First-principles data

| compound | system | functional | remark | result |
|---|---|---|---|---|
| C on Si's site near the interface of SiO2 on the polar faces of 4H-SiC (model 3) | 3.2 Å into the 4H-SiC from interface 1, the Si face, (0001), of 4H-SiC against SiO2, at a site bonded to 4 C | DFT-HSE06 | one site in one model | net spin moment (charge state +1) 1 μB; length of the C atom's shortest bond, to C (charge state +1) 1.515 Å; intrinsic atomic orbital (IAO) charge of the C atom (charge state +1) 0.21 e; largest Hirshfeld spin of one atom, on C (charge state +1) 0.61 μB |
| O-site N near the a-Al$_2$O$_3$/a-InGaZn$_4$O$_7$ interface | site in the amorphous Al$_2$O$_3$ film, 2.3 Å off interface 1, CN = 4 (Al) | DFT-HSE06 | one site in one model | net spin moment (charge state +1) 0.00 μB; length of the N atom's shortest bond, to O (charge state +1) 1.489 Å; intrinsic atomic orbital (IAO) charge of the N atom (charge state +1) -0.75 e |
| interstitial O near the SiO$_2$/Si(001) interface under 1.5% biaxial tensile strain | 5.1 Å past interface 2 into the amorphous SiO$_2$, for q = 0 bound to 1 O + 1 Si, for q = -2 bound to 2 Si | DFT-HSE06 | one site in one model; the defect moves or rebonds away from this site; its depth differs with its charge | net spin moment (charge state -1) 1 μB; length of the O atom's shortest bond, to Si (charge state -1) 1.578 Å; intrinsic atomic orbital (IAO) charge of the O atom (charge state -1) -0.90 e; largest Hirshfeld spin of one atom, on O (charge state -1) 0.82 μB |
| silicon vacancy close to the Si(111)/Si$_3$N$_4$ interface | depth 4.6 Å in Si (interface 1), site coordinated by 4 Si | DFT-HSE06 | one site in one model | net spin moment (charge state -2) 0.00 μB; shortest distance across the vacancy, Si-Si (charge state -2) 2.69 Å |
| interstitial O near the interface of Al2O3 on GaN(0001) | 0.1 Å into the amorphous Al2O3 from interface 2, the N face, (000-1), of GaN against Al2O3, bonded to 3 Al at charge 0, bonded to 3 Al at charge -2 | DFT-HSE06 | one site in one model; the defect moves or rebonds away from this site | net spin moment (charge state 0) 0.00 μB; length of the O atom's shortest bond, to Al (charge state 0) 1.769 Å; intrinsic atomic orbital (IAO) charge of the O atom (charge state 0) -0.87 e |
| interstitial H near the interface of Si3N4 on GaN(1-100) | 4.6 Å into the amorphous Si3N4 from interface 2, bonded to 1 N at charge +1, bonded to 1 Si at charge -1 | DFT-HSE06 | one site in one model | net spin moment (charge state 0) 1 μB; length of the H atom's shortest bond, to Si (charge state 0) 1.788 Å; intrinsic atomic orbital (IAO) charge of the H atom (charge state 0) 0.01 e; largest Hirshfeld spin of one atom, on H (charge state 0) 0.35 μB |
| V_As + F near the Al$_2$O$_3$/In$_{0.5}$Ga$_{0.5}$As(001) interface with cation termination | depth 2.0 Å in In$_{0.5}$Ga$_{0.5}$As from interface 1, upper cation-terminated In$_{0.5}$Ga$_{0.5}$As(001)/Al$_2$O$_3$ interface | DFT-HSE06 | one site in one model | net spin moment (charge state 0) 0.00 μB; length of the F atom's shortest bond, to Ga (charge state 0) 1.868 Å; intrinsic atomic orbital (IAO) charge of the F atom (charge state 0) -0.53 e |
| N on O's site with added H near the interface of amorphous SiO2 on amorphous InGaZnO4 | 6.5 Å into the amorphous InGaZnO4 from interface 1 | DFT-HSE06 | one site in one model; the passivant doesn't stay bonded at the defect | net spin moment (charge state +6) 0.00 μB |
| interstitial O near the interface of orthorhombic HfO2(100) on amorphous SiO2 | 0.1 Å into the orthorhombic HfO2 from interface 1, bonded to 4 Hf at charge +1, bonded to 3 Hf at charge -2 | DFT-HSE06 | one site in one model; its depth differs with its charge | net spin moment (charge state -1) 1 μB; length of the O atom's shortest bond, to Hf (charge state -1) 2.042 Å; intrinsic atomic orbital (IAO) charge of the O atom (charge state -1) -0.56 e; largest Hirshfeld spin of one atom, on O (charge state -1) 0.47 μB |